BiNi2BP2O10 [#11]
functional: HSE06
computed Eg^dir: 5.43 eV
computed band gap with SOC: 5.27 eV